Calculated properties

Compound, Symmetry, Theory, Result
monoclinic BiAmO₃, "C2/m, No. 12", r²SCAN, magnetization M 0.00 μ_B/atom
monoclinic AgHg(CO₃)₂, "C2/c, No. 15", HSE06, calculated bandgap energy 1.32 eV
orthorhombic CaRuZn, "Imma, No. 74", r²SCAN, interband part of Im ε(ω) at a photon energy of 0.5 eV 44; interband part of Im ε(ω) at a photon energy of 0.75 eV 44; interband part of Im ε(ω) at a photon energy of 1 eV 41; interband part of Im ε(ω) at a photon energy of 1.25 eV 31; interband part of Im ε(ω) at a photon energy of 1.5 eV 21; interband part of Im ε(ω) at a photon energy of 2 eV 19
C15H13KN2OS2, P-1, r2SCAN+rVV10, K 3p orbital occupancy per atom 6.0; centroid of the occupied K 3p PDOS (E_VBM = 0) -12.22 eV; C 2p orbital occupancy per atom 2.6; centroid of the occupied C 2p PDOS (E_VBM = 0) -5.57 eV; O 2p orbital occupancy per atom 4.2; centroid of the occupied O 2p PDOS (E_VBM = 0) -5.50 eV
Cs3Rb2NaBr6, C2/m, r2SCAN+rVV10, me* (3° from a*) 0.38 m_e; electron effective mass perpendicular to that direction 0.39 m_e
cubic Ca₃Ni₄Si₄, "I4̄3m, No. 217", r²SCAN, reflectance trough wavelength 430 nm; reflectivity at the dip 37 %
Sm2O2S, P-3m1, r²SCAN, electric field gradient Vzz at O -1.41 ×10²¹ V/m²; O-site field-gradient asymmetry parameter 0.00; magnitude of the O quadrupole coupling constant 0.871 MHz; highest nuclear quadrupole resonance frequency of oxygen 0.261 MHz; electric field gradient Vzz at S 1.28 ×10²¹ V/m²; S-site field-gradient asymmetry parameter 0.00
chalcopyrite ZnGeSb₂, -, r2SCAN+rVV10, mean Bader atomic volume of zinc 18.7 Å^3; mean Bader atomic volume of germanium 24.5 Å^3; mean Bader atomic volume of antimony 34.5 Å^3